MACE-MPA-0 (machine-learned potential) gives InCrO3 in Pna21 ((100)-plane biaxial strain: +0.8%) an E_strain of 1.319 meV per atom and an average in-plane stress (tensile positive) of 2.363 GPa.
PBEsol predicts that ordered Ta0.5Nb0.5P in Imm2 (+1% uniaxial strain parallel to [010]) has an E_strain of 1.271 meV per atom and a uniaxial stress (tension positive) of 2.740 GPa.
PET-OMat-S (machine-learned potential) gives WMo2Ni2 in C2/m (-1% uniaxial strain parallel to [100]) an E_strain of 1.323 meV per atom and a uniaxial stress (tension positive) of -3.066 GPa.
PET-OMat-S (machine-learned potential) predicts that FeB-type MnB (ε = +2% along [100], all other strain components zero) has an E_strain of 4.360 meV per atom and a uniaxial stress (tension positive) of 8.186 GPa.